Simulation summary

crystal & symmetry & method & remark & electron effective mass [m₀] \\
\hline
KLaSe$_2$ (potassium lanthanum selenide) & P6$_3$/mmc & BEEF-vdW & - & 1.01 \\
BaSrSeTe & R3m & DFT-r2SCAN & - & 0.39 \\
TiSe$_2$Br$_2$ & C2/m & BEEF-vdW & doubtful & 2.14 \\
RbNaMg2P2 & P4mm & optB88-vdW & - & 0.19 \\